Q: What does RPBE on rescaled rev-vdW-DF2 geometries give for inward diffusion of F at the Ni/Si-terminated NiSi(111) surface (axes b < a < c, the most weakly bound atom of an adsorbed layer of 10.4 F atoms/nm² (8 per cell), with the others left on the surface, from its most stable site on the surface to that up to 2.15 Å deep) (remark: not checked against measurements; metastable, as a structure with a displaced host atom lies lower; the saddle leads to a state with another adatom moved)?
A: The energy barrier for the entire pathway, neglecting zero-point vibrational energy is 3.38 eV.

Q: What does RPBE//r²SCAN+rVV10 give for the etch step (*Si)(*SiH)2Si• + CCl4(g) → (*Si)(*SiH)2SiCl + CCl3(g) (the dangling bond taking Cl from CCl4) on Si(110), with one H on each top Si atom (1.25 nm² cell) (remark: r2SCAN+rVV10 missed its lab check on barriers; no saddle was found; semilocal DFT tends to lower or remove radicals' barriers; the barrier from the intact adsorbed state is unknown)?
A: The overall energy barrier (largest increase from any state to a subsequent one, including desorption) is 0.00 eV.

Task: estimate the ωB97M-V//r²SCAN+rVV10 result for the ligand transfer F* + PCl3 → Cl* + PFCl2, which hands Cl to a top Zn atom (originally bonded to 4 F and 1 O) on surface-fluorinated wurtzite ZnO(10-10), θ(F) = 11.9 nm⁻² (periodic surface cell, 1.34 nm² in area) (remark: r2SCAN+rVV10 missed its lab check on barriers; a higher saddle may lie on the way; the barrier may be largely the molecule's release from another site; the product has a lower form; the surface is metastable, as it has a lower form).
Answer: overall barrier including desorption (largest rise from any state to a later one) 0.65 eV

Q: What does RPBE//r²SCAN+rVV10 give for the etch step *NH2 + *NH → *N + NH3(g) (NH3 forming from NH2 and a neighbouring NH; once the site has reacted with 3 HF) on bare TiN(100) (1.16 nm² cell) (remark: not checked against measurements; a better way to the gas may need less; a higher saddle may lie on the way; its electronic state is in doubt; the initial surface may have a lower form; the reference surface relaxed to a lower form; the saddle covers only a later part of the step)?
A: The overall barrier including desorption (largest rise from any state to a later one) is 0.91 eV.

Task: estimate the rev-vdW-DF2 result for outward migration of boron at the Ru(10-15) stepped surface (boron at 1.0 atoms/nm², resurfacing from the most favorable site at most 2.15 Å deep to the most favorable surface site) (remark: not checked against measurements; the highest saddle may be that of a move along the surface; the saddle leads to a state with a displaced host atom).
Answer: energy barrier for the entire pathway, neglecting zero-point vibrational energy 0.83 eV, ΔE_ZPE (transition state minus initial state) -0.03 eV and kinetic prefactor (300 °C) 9.4e+12 s⁻¹

Q: What does RPBE on rescaled rev-vdW-DF2 geometries give for outward H diffusion at Mo(110) (H coverage 10.7 atoms/nm² (6 per cell), most weakly bound atom moving from its most stable subsurface site (depth ≤ 2.15 Å) to its most stable surface site, the rest staying adsorbed) (remark: not checked against measurements; the saddle leads to a state with another adatom moved)?
A: The energy barrier for the entire pathway, neglecting zero-point vibrational energy is 0.02 eV.

Q: What does r²SCAN+rVV10 give for the reaction O-H* + Co(acac)3 → O-Co(acac)2* + Hacac (first ligand exchange) on α-cristobalite SiO2(101) with 4.9 single silanols per nm² (1.63 nm² cell) (remark: this method missed its lab check on barriers; the saddle may be that of another motion)?
A: The overall energy barrier including desorption (largest rise from any state to a later one) is 1.84 eV.

Task: estimate the RPBE//r²SCAN+rVV10 result for the reaction SnH3* + H* → SnH2* + H2(g) (elimination from an adsorbed fragment; the group's H leaves with the other site's H) at the two atoms of one dimer (Ge-SnH3 and Ge-H) on otherwise saturated H/Si(001)-(2×1) surface (simulation box cross-sectional area: 2.36 nm2) (remark: not checked against measurements; the path ends above the lowest product, and the step's own rise may be far lower; the path's product lies well above the lowest).
Answer: overall energy barrier including desorption (largest rise from any state to a subsequent one) 1.44 eV

Task: estimate the HSE06-D3(BJ)//r²SCAN+rVV10 with a ωB97M-V cluster correction result for the etch step (*Ge)GeH2(OH) + H(g) → *Ge• + GeH3(OH)(g) (H• breaking the last Ge-Ge back bond) on Ge(111):H with one H per top Ge (periodic surface cell, 1.25 nm² in area) (remark: r2SCAN+rVV10 missed its lab check on barriers; no saddle was found; semilocal DFT tends to lower or remove radicals' barriers).
Answer: overall barrier including desorption (largest rise from any state to a later one) 0.30 eV